With r²SCAN, we obtain for Hg substituting for Al in AlNbO4 [Pbcn] (1 in 8) (remark: doubtful) a substitution energy of 10.15 eV.
With r²SCAN+D3(BJ)-ATM, we obtain for Te substituting for Se (next to 2 Nb and 1 W) in NbWS3Se [P1] (1 in 4) (remark: doubtful: it includes the strain energy of another functional's geometry) a substitution energy of 0.92 eV.
Calculations on Pd replacing Co in CoGa₅Y [P4/mmm] (site fraction 1/4) with DFT-LDA (remark: doubtful: it includes the strain energy of another functional's geometry) yield a substitution energy of -0.14 eV.
With GGA-PBEsol, we obtain for Al replacing Cd in CdS₂SeZn₂ [P3m1] (site fraction 1/4) a substitution energy of 0.12 eV.